First-principles data

crystal; space group; theory; result
monoclinic In2Ge2ScGaTe6; C2, No. 5; hybrid DFT (HSE06); ΔH_f -0.4 eV atom⁻¹
tetragonal In3AgAs2S2; P-4m2, No. 115; DFT (LDA); "elastic stiffness c44 25.55 GPa; Poisson's ratio ν_H in the Hill approximation 0.353; longitudinal sound speed in the polycrystalline material 4.089 km s⁻¹; v_t (polycrystal) 1.951 km s⁻¹; Debye temperature Θ_D from the average sound velocity 222.1 K"